Calculated properties

Sc-doped wurtzite GaN with Sc on 8.33% of cation sites, (0001) film, equibiaxial strain +3%, one SQS realization, cell contents Ga44Sc4N48 by r2SCAN (remark: not checked against measurements) -> clamped static relative permittivity perpendicular to the c axis 10.91, εzz (static, z ∥ c) at constant strain 11.90
CuAu-I ordered In0.5Ga0.5As, carbon-for-arsenic substitution (CAs), In and Ga in alternate (001) planes (the real alloy is mostly random), charge -1, atom: In with 1 C at 2.26 Å and 3 As at 2.66 to 2.69 Å, 2.3 Å from the defect by HSE06 ΔSCF on r2SCAN geometries (remark: such values missed their lab check, which had only other elements; one k-point can split like atoms by about 0.3 eV) -> In 3d XPS chemical shift relative to the defect-free host -0.31 eV
Ta in place of one Mo atom 4.6 Å below the Si-terminated hexagonal MoSi2(10-11) surface by RPBE on rescaled rev-vdW-DF2 geometries (remark: the same calculation in rev-vdW-DF2 missed its lab check on pure metals) -> reaction energy ΔE for host + Ta(s) → Ta-substituted host + Mo(s) 0.11 eV
Si–N bond cleavage by aqueous HF2⁻ in the silicon nitride cluster model Si(NH2)2F-NHSiH3, with 4 extra explicit solvent waters and 1 molar etchant, a second alternative (associative) to the lowest-lying pathway found by PBE0-D3(BJ)/SMD//B3LYP-D4 (remark: this method missed its lab check; ωB97M-V's Si-N barriers are far below those from measured etch rates) -> activation free energy at 25 °C (largest rise from the reactants or any earlier minimum) 48.0 kJ mol⁻¹
reaction Rh(EtCp)(cod)(g) + 30 H2O(g) → Rh(s) + 15 CO2(g) + 81/2 H2(g), cod: 1,5-cyclooctadiene by rev-vdW-DF2 (remark: this method missed its lab check, putting depositions too far uphill) -> ZPE-uncorrected reaction energy (electronic energies only) 14.74 eV, reaction Gibbs energy at 200 °C with all gaseous species at partial pressures of 1 bar -5.23 eV, reaction Gibbs energy at 300 °C with all gaseous species at partial pressures of 1 bar -7.89 eV, reaction Gibbs energy at 400 °C with all gaseous species at partial pressures of 1 bar -10.66 eV
non-crystalline SiO2 carrying 4.1 OH per nm² of surface, surface O atom (bonded to H and Si, and to Ta of the adsorbate; donating an H bond to O; 0.1 Å below the adsorbate-free surface's top heavy atom) beside intact adsorbed TaCl5, coverage 0.69 × 10¹⁴ cm⁻² by HSE06 ΔSCF on r2SCAN+rVV10 geometries (remark: its lab check passed, but had no case like this; one small patch, and a learned potential made the glass; the surface is metastable, as it has a lower form) -> O 1s XPS peak position on a binding-energy scale zeroed at the adsorbate-free surface's vacuum level and calibrated with one measured line 538.72 eV, ΔBE(O 1s) vs. the substrate peak 0.55 eV
wurtzite AlN in P63mc, Ge migration by the vacancy mechanism, path: the lowest for long-range travel within one plane, on Al's site, paired with a vacancy of Al, charge -2 by r2SCAN (remark: not checked against measurements) -> migration energy 2.46 eV
added Pb atom in a-Al2O3, total charge +2, EF halfway between the band edges, sample mean over cells with the metal at each cell's lowest-energy site by HSE06 on r2SCAN geometries (remark: not checked against measurements; a learned potential made the glass; the glass settled further in some cells) -> solution energy relative to a free Pb atom -1.22 eV